Calculated properties

Task: estimate the LDA result for the (110) surface of YSO (Cmce) (10.2 Å film).
Answer: electron affinity 2.77 eV

Task: estimate the r²SCAN result for the (101) facet of tetragonal ordered PbSe0.5Te0.5 (I4_1/amd, tetragonal) (11.2 Å slab).
Answer: electron affinity 3.56 eV

Q: What does HSE give for the (101) facet of tetragonal Ag2BeI4 (I-42m, tetragonal) (16.7 Å slab)?
A: The electron affinity is 2.99 eV.

Q: What does GGA-PBEsol give for the (100) surface of BaLaS2F (P4/nmm) (8.3 Å film)?
A: The electron affinity is 3.68 eV.

Task: estimate the MS-PBEl result for the (100) facet of orthorhombic CdSrBaAs2 (Cmc2_1, orthorhombic) (9.0 Å slab).
Answer: electron affinity 2.63 eV

Q: What does HSE give for the (11-20) facet of hexagonal Na6AsBi (P-6m2, hexagonal) (10.5 Å slab)?
A: The electron affinity is 3.00 eV.

Task: estimate the HSE12s+SOC result for the (001) facet of α-rubidium telluride (10.9 Å slab).
Answer: electron affinity 1.33 eV
As measured, Rb2Te (phase not stated) has an electron affinity of 0.5 eV.

Q: What does r²SCAN give for a neutral I vacancy (next to 2 Mg and 1 V) in a sheet of MgVI4 (36-atom cell)?
A: The electron affinity is 3.17 eV.

Task: estimate the LDA result for the (11-20) facet of rhombohedral ordered Sn0.25Ge0.75Se0.75Te0.25 (R3m, rhombohedral) (8.1 Å slab).
Answer: electron affinity 4.31 eV

Q: What does r²SCAN give for the (11-20) surface of NiF3 (R-3) (4.8 Å film)?
A: The electron affinity is 8.36 eV.

Q: What does HSE give for the (010) surface of AuSnSbTe3 (P21/m) (6.4 Å film)?
A: The electron affinity is 4.13 eV.

Q: What does r2SCAN+SOC give for the (110) facet of tetragonal ZnBa3N2O (P4/mmm, tetragonal) (8.6 Å slab)?
A: The electron affinity is 1.63 eV.

Task: estimate the HSE result for the (100) surface of BaPb2F5I (P4/nmm) (12.0 Å film).
Answer: electron affinity 3.10 eV

Q: What does r2SCAN+rVV10 give for the (11-20) facet of rhombohedral AgYOSe (R-3m, rhombohedral) (5.9 Å slab) (remark: doubtful: the cells may differ in a second way, such as a distortion that only some of them made, so their differences needn't come from the stated change)?
A: The electron affinity is 3.24 eV.

Q: What does OFR2 give for the (11-20) surface of Ga2Al2BAs5 (R3m) (7.8 Å film)?
A: The electron affinity is 4.09 eV.

Q: What does HSE give for the (100) facet of tetragonal HfGeSe (P4/nmm, tetragonal) (11.1 Å slab)?
A: The electron affinity is 4.28 eV.